α-MnAs (P63/mmc) by r²SCAN -> avg. on-site spring constant k of Mn 107 N/m, avg. on-site spring constant k of As 111 N/m